{"compound": "NH2/NH-terminated amorphous Si3N4 (4.3 NH2/nm², 4.3 NH/nm²)", "system": "reaction N-H* + HfCl4 → N-HfCl3* + HCl at a full inhibitor layer of (3-aminopropyl)triethoxysilane (bound by APTES → SiC9H22NO3* + H*; 1.7 per nm²), lateral cell area 1.16 nm², under 10 Pa of gas", "method": "transition-state theory on rev-vdW-DF2//r2SCAN+rVV10", "remark": "not checked against measurements; its edge-sharing tetrahedra may be unusually reactive; one patch of a glass that a learned potential made; other bonds change too; the reference layer relaxed to a lower form; the slab has a lower form; with estimated vibrations", "log10 of the reverse rate constant in s⁻¹ (250 °C)": 9.2, "Arrhenius activation energy of desorption of the gaseous product (250 °C) [eV]": 0.75, "log10 of the rate constant of desorption of the gaseous product in s⁻¹ (250 °C)": 8.5}
{"compound": "bare TiN(100) slab", "system": "reaction [C6H6N]* + GaCl3 → Cl* + [C6H6N]GaCl2 at a full inhibitor layer of aniline (bound by aniline → C6H6N* + ½ H2; 4.5 per nm²), lateral cell area 1.78 nm², under 10 Pa of gas", "method": "transition-state theory on r2SCAN+rVV10", "remark": "not checked against measurements; an unconfirmed saddle; with estimated vibrations", "log10 of the reverse rate constant in s⁻¹ (250 °C)": 7.4, "log10 of the reaction probability per collision (250 °C)": -10.7}
{"compound": "disordered RuO2 adlayer on Ru(0001) with surface OH coverage of 3.8 per nm² (model of native RuOx on Ru)", "system": "reaction C4H9S* + H2O → BuSH + OH* at a full inhibitor layer of butanethiol (bound by BuSH + OH* → C4H9S* + H2O; 3.8 per nm²), lateral cell area 1.57 nm², under 10 Pa of gas", "method": "transition-state theory on r2SCAN+rVV10", "remark": "this method missed its lab check on layers' densities and losses; a higher saddle may lie on the way; a structure isn't fully relaxed; one patch of a glass that a learned potential made", "log10 of the reverse rate constant in s⁻¹ (250 °C)": 11.1, "log10 of the reaction probability per collision (250 °C)": -13.2}
{"compound": "hydroxylated wurtzite ZnO(0001), with 5.6 bridging OH per nm²", "system": "reaction MoCl5 → MoCl3* + Cl* + Cl* (in which further bonds part too), 1.08 nm² cell, gas at 10 Pa", "method": "transition-state theory on rev-vdW-DF2//r2SCAN+rVV10", "remark": "this method missed its lab check on sticking probabilities; a lower path may exist; other bonds change too; the polar slab has an unscreened field", "log10 of the reverse rate constant in s⁻¹ (250 °C)": -1.1, "log10 of the reaction probability per collision (250 °C)": 0.0}
{"compound": "Si(100)-(2×1), with one NH2 and one H on each dimer, and every NH2 on the same side of the row", "system": "reaction N-H* + MoOCl4 → N-MoOCl3* + HCl, 1.18 nm² cell, gas at 10 Pa", "method": "transition-state theory on HSE06-D3(BJ)//r2SCAN+rVV10", "remark": "r2SCAN+rVV10 missed its lab check on sticking probabilities; the adsorbed by-product has given its proton to another atom; the path was followed in a higher electronic state", "log10 of the reverse rate constant in s⁻¹ (250 °C)": 3.2}
{"compound": "clean CoSi2(111) terminated by a Si-Co-Si trilayer", "system": "reaction MoCl5 → MoCl4* + Cl* at a full inhibitor layer of butanethiol (bound by BuSH → C4H9S* + H*; 3.6 per nm²), lateral cell area 1.10 nm², under 10 Pa of gas", "method": "transition-state theory on optB88-vdW//r2SCAN+rVV10", "remark": "not checked against measurements; a product has no bond to the surface, and might desorb; each molecule is taken to wait as the bound ion; from a constrained structure, not a true saddle; with estimated vibrations", "log10 of the reverse rate constant in s⁻¹ (400 °C)": 11.4}
{"compound": "Ru(0001)-(2×2)-O (0.25 ML, hcp sites)", "system": "reaction Hf(OtBu)4 → C16H35HfO4* + H* (by C-H scission, on the surface's metal atoms; Hf(OtBu)4 = tetrakis(tert-butoxo)hafnium), lateral cell area 1.76 nm², under 10 Pa of gas", "method": "transition-state theory on rev-vdW-DF2//r2SCAN+rVV10", "remark": "this method missed its lab check on sticking probabilities; other bonds change too; with estimated vibrations", "log10 of the reverse rate constant in s⁻¹ (250 °C)": 6.8}
{"compound": "a-SiO2 slab with 4.1 surface OH per nm²", "system": "reaction O-H* + Cu(hfac)2 → O-Cu(hfac)* + Hhfac (Cu(hfac)2 = bis(hexafluoroacetylacetonato)copper) at a full inhibitor layer of (dimethylamino)trimethylsilane (bound by SiMe3(NMe2) + H* → SiC3H9* + C2H7N; 2.8 per nm²), lateral cell area 1.45 nm², under 10 Pa of gas", "method": "transition-state theory on optB88-vdW//r2SCAN+rVV10", "remark": "not checked against measurements; one patch of a glass that a learned potential made; the slab has a lower form; with estimated vibrations", "log10 of the reverse rate constant in s⁻¹ (250 °C)": 11.4, "log10 of the reaction probability per collision (250 °C)": -16.4}
{"compound": "bare Mo(110)", "system": "reaction C8H20NSi* → CH2* + C7H18NSi* at a full inhibitor layer of butyl(dimethylamino)dimethylsilane (bound by SiMe2(nBu)(NMe2) → SiC8H20N* + ½ H2; 2.0 per nm²), 1.54 nm² cell", "method": "transition-state theory on r2SCAN+rVV10", "remark": "this method missed its lab check on layers' densities and losses; an unconfirmed saddle; the products may lie far above their lowest places; with estimated vibrations", "log10 of the reverse rate constant in s⁻¹ (250 °C)": 7.6}
{"compound": "bare Cu(110)", "system": "reaction MoCl5 → MoCl5* (between the inhibitors) at a full inhibitor layer of aniline (bound by aniline → C6H6N* + ½ H2; 3.7 per nm²), 1.08 nm² cell, gas at 10 Pa", "method": "transition-state theory on r2SCAN+rVV10", "remark": "not checked against measurements; each molecule is taken to wait as the bound ion; from a constrained structure, not a true saddle; the top may be a constrained point on the way into the layer; with estimated vibrations", "log10 of the reverse rate constant in s⁻¹ (400 °C)": 8.1}
{"compound": "W(110) (clean surface)", "system": "reaction [C4H9S]* + MoCl5 → Cl* + [C4H9S]MoCl4 at a full inhibitor layer of butanethiol (bound by BuSH → C4H9S* + ½ H2; 6.1 per nm²), lateral cell area 1.48 nm², under 10 Pa of gas", "method": "transition-state theory on rev-vdW-DF2//r2SCAN+rVV10", "remark": "not checked against measurements; each molecule is taken to wait as the bound ion; from a constrained structure, not a true saddle; other bonds change too; the top may be a constrained point on the way into the layer; with estimated vibrations", "log10 of the reverse rate constant in s⁻¹ (400 °C)": -2.0}
{"compound": "bare C54-TiSi2(001)", "system": "reaction Hf(MeCp)2Me2 → C14H19Hf* + H* (by C-H scission; Hf(MeCp)2Me2 = dimethylbis(methylcyclopentadienyl)hafnium), 1.57 nm² cell, gas at 10 Pa", "method": "transition-state theory on rev-vdW-DF2//r2SCAN+rVV10", "remark": "this method missed its lab check on sticking probabilities; other bonds change too; the slab has a lower form", "log10 of the reverse rate constant in s⁻¹ (250 °C)": 12.7}
{"compound": "Ta(110) (clean surface)", "system": "reaction RuO4 → Ru* + O* + O* + O* + O* (in which further bonds part too), lateral cell area 1.23 nm², under 10 Pa of gas", "method": "transition-state theory on rev-vdW-DF2//r2SCAN+rVV10", "remark": "this method missed its lab check on sticking probabilities; a higher saddle may lie on the way; a lower, reacted state exists; a structure isn't fully relaxed; other bonds change too", "log10 of the reverse rate constant in s⁻¹ (250 °C)": -11.5, "log10 of the reaction probability per collision (250 °C)": 0.0}
{"compound": "distorted bare cubic TaN(100) surface", "system": "reaction butanal → C4H7O* + H* (by C-H scission, on the surface's metal atoms), lateral cell area 1.54 nm², under 10 Pa of gas", "method": "transition-state theory on rev-vdW-DF2//r2SCAN+rVV10", "remark": "this method missed its lab check on sticking probabilities; a lower path may exist; a structure isn't fully relaxed; its electronic state is in doubt; the ideal slab's distortion is peculiar to this cell; with estimated vibrations", "log10 of the reverse rate constant in s⁻¹ (250 °C)": 8.5, "log10 of the reaction probability per collision (250 °C)": 0.0}
{"compound": "a-Al2O3 slab with 7.2 surface OH per nm²", "system": "reaction MoCl5 → MoCl4* + Cl* at a full inhibitor layer of (dimethylamino)dimethyl(3,3,3-trifluoropropyl)silane (bound by SiMe2(C2H4CF3)(NMe2) + H* → SiC5H10F3* + C2H7N; 1.8 per nm²), lateral cell area 1.11 nm², under 10 Pa of gas", "method": "transition-state theory on rev-vdW-DF2//r2SCAN+rVV10", "remark": "not checked against measurements; a product has no bond to the surface, and might desorb; a surface atom is drawn up, over an unknown barrier; an unconfirmed saddle; one patch of a glass that a learned potential made; other bonds change too; the slab has a lower form; with estimated vibrations", "log10 of the reverse rate constant in s⁻¹ (400 °C)": 0.0}
{"compound": "bare NiAl(110) slab", "system": "reaction Hf(NMe2)4 → Hf(NMe2)3* + NMe2* (Hf(NMe2)4 = tetrakis(dimethylamido)hafnium) at a full inhibitor layer of butanethiol (bound by BuSH → C4H9S* + ½ H2; 6.5 per nm²), less one molecule per cell,, lateral cell area 0.92 nm², under 10 Pa of gas", "method": "transition-state theory on rev-vdW-DF2//r2SCAN+rVV10", "remark": "not checked against measurements; a lower path may exist; a product has no bond to the surface, and might desorb; a surface atom is drawn up, over an unknown barrier; an inhibitor lifts off the surface, over an unknown barrier; an unconfirmed saddle; includes a rearrangement of the surface; the inhibitors move aside, over an unknown barrier; the reference layer relaxed to a lower form; with estimated vibrations", "log10 of the reverse rate constant in s⁻¹ (250 °C)": 8.6}
{"compound": "wurtzite-type CoO(0001) surface with a bridging OH coverage of 5.7 nm⁻² (model of the native oxide of Co)", "system": "reaction O-H* + Ru(tmm)(CO)3 → O-Ru(CO)3(tmm·H)* (Ru(tmm)(CO)3 = tricarbonyl(trimethylenemethane)ruthenium) at a full inhibitor layer of butanethiol (bound by BuSH + OH* → C4H9S* + H2O; 5.7 per nm²), less one molecule per cell,, lateral cell area 1.40 nm², under 10 Pa of gas", "method": "transition-state theory on rev-vdW-DF2//r2SCAN+rVV10", "remark": "not checked against measurements; a higher saddle may lie on the way; from a constrained structure, not a true saddle; other bonds change too; this method nearly closes the oxide's gap; with estimated vibrations", "log10 of the reverse rate constant in s⁻¹ (250 °C)": -2.2}
{"compound": "OH-terminated a-WO3 (4.1 OH/nm²) as a model for tungsten native oxide", "system": "reaction O-H* + HfCl4 → O-HfCl3* + HCl at a full inhibitor layer of trimethoxy(propyl)silane (bound by Si(nPr)(OMe)3 + H* → SiC5H13O2* + CH4O; 2.0 per nm²), less one molecule per cell,, lateral cell area 1.46 nm², under 10 Pa of gas", "method": "transition-state theory on optB88-vdW//r2SCAN+rVV10", "remark": "not checked against measurements; an unconfirmed saddle; one patch of a glass that a learned potential made; other bonds change too; with estimated vibrations", "log10 of the reverse rate constant in s⁻¹ (250 °C)": 7.4}
{"compound": "hydroxylated hexagonal La2O3(0001) slab with a surface OH concentration of 10.0 nm⁻²", "system": "reaction MoF6 → MoF5* + F*, lateral cell area 1.20 nm², under 10 Pa of gas", "method": "transition-state theory on HSE06-D3(BJ)//r2SCAN+rVV10", "remark": "r2SCAN+rVV10 missed its lab check on sticking probabilities; other bonds change too; the slab has a lower form; the surface has many forms, and lower ones may exist", "log10 of the reverse rate constant in s⁻¹ (250 °C)": 4.3}
{"compound": "amorphous HfO2 with 6.7 F per nm²", "system": "reaction [C2H6N]* + MoCl5 → Cl* + [C2H6N]MoCl4 at a full inhibitor layer of (dimethylamino)trimethylsilane (bound by SiMe3(NMe2) + F* → C2H6N* + SiC3H9F; 2.5 per nm²), 1.19 nm² cell, gas at 10 Pa", "method": "transition-state theory on optB88-vdW//r2SCAN+rVV10", "remark": "not checked against measurements; an unconfirmed saddle; in the adsorbed product the ligand only bridges to the surface; one patch of a glass that a learned potential made; other bonds change too; the slab has a lower form; with estimated vibrations", "log10 of the reverse rate constant in s⁻¹ (400 °C)": 0.9}
{"compound": "Co(0001) (clean surface)", "system": "reaction C2H3O2* + H2 → AcOH + H* at a full inhibitor layer of acetic acid (bound by AcOH → C2H3O2* + ½ H2; 6.8 per nm²), lateral cell area 1.47 nm², under 10 Pa of gas", "method": "transition-state theory on rev-vdW-DF2//r2SCAN+rVV10", "remark": "r2SCAN+rVV10 missed its lab check on layers' densities and losses", "log10 of the reverse rate constant in s⁻¹ (250 °C)": 9.8, "log10 of the reaction probability per collision (250 °C)": -5.0}
{"compound": "Cu2O(100) with bridging OH at an areal density of 5.6/nm², standing in for copper's native oxide", "system": "reaction O-H* + MoO2(acac)2 → O-MoO2(acac)* + Hacac (MoO2(acac)2 = bis(acetylacetonato)dioxomolybdenum), lateral cell area 1.43 nm², under 10 Pa of gas", "method": "transition-state theory on HSE06-D3(BJ)//r2SCAN+rVV10", "remark": "r2SCAN+rVV10 missed its lab check on sticking probabilities; a lower path may exist; a structure isn't fully relaxed; crowded by its periodic images; the saddle covers only part of the step", "log10 of the reverse rate constant in s⁻¹ (250 °C)": 12.8}
{"compound": "Pt(111) (clean surface)", "system": "reaction Ru(cymene)(chd) → C16H21Ru* + H* (by C-H scission; Ru(cymene)(chd) = (1,3-cyclohexadiene)(p-cymene)ruthenium), lateral cell area 1.07 nm², under 10 Pa of gas", "method": "transition-state theory on r2SCAN+rVV10", "remark": "this method missed its lab check on sticking probabilities; a higher saddle may lie on the way; crowded by its periodic images; its electronic state is in doubt", "log10 of the reverse rate constant in s⁻¹ (250 °C)": 7.7, "log10 of the reaction probability per collision (250 °C)": 0.0}